r2SCAN gives Ni6Pt [C2/m] a V/N of 11 A^3/atom.

r2SCAN predicts that Co6Al5Si [Cmmm] has a V/N of 11 A^3/atom.

r2SCAN gives Cs2KAm2Si4O14 [#65] a V/N of 16 A^3/atom.

r2SCAN predicts that GeV4Se4S4 [F-43m] has a V/N of 20 A^3/atom.

r2SCAN gives Sc2AlSi2 [#127] a V/N of 17 A^3/atom.

r2SCAN gives Ti4ZnSbN2 [P-6m2] a V/N of 14 A^3/atom.

r2SCAN predicts that NbMnAl [Imma] has a V/N of 15 A^3/atom.

r2SCAN gives TiRuIrGa [#216] a V/N of 14 A^3/atom.

r2SCAN predicts that Ca2PtCu [#38] has a V/N of 23 A^3/atom.

r2SCAN+U gives Li3BiMnO6 [#5] a V/N of 11 A^3/atom.

r2SCAN gives Ca2Au15Bi2 [#166] a V/N of 21 A^3/atom.

r2SCAN predicts that Rh2AgB [R-3m] has a V/N of 13 A^3/atom.

r2SCAN+rVV10 predicts that Zn2Br3Cl [Pmm2] has a V/N of 27 A^3/atom.

r2SCAN gives Sr3Pd7Sb2 [#10] a V/N of 23 A^3/atom.

r2SCAN+rVV10 gives Sr2OBr2 [#72] a V/N of 27 A^3/atom.

r2SCAN+U gives LaMn3Ti4O12 [#204] a V/N of 11 A^3/atom.

r2SCAN predicts that BaCe2PdS5 [#140] has a V/N of 23 A^3/atom.

r2SCAN predicts that SrZrV2O8 [#12] has a V/N of 15 A^3/atom.

r2SCAN gives CeYSeS [#160] a V/N of 24 A^3/atom.

r2SCAN+rVV10 gives MnCl6F2 [#12] a V/N of 21 A^3/atom.

r2SCAN gives BaCuIn2 [#63] a V/N of 27 A^3/atom.

r2SCAN gives VFeCoRu [#47] a V/N of 13 A^3/atom.

r2SCAN predicts that Mg3Rh2Cu [P4/mmm] has a V/N of 15 A^3/atom.

r2SCAN gives Na4Sc3RuO8 [#166] a V/N of 11 A^3/atom.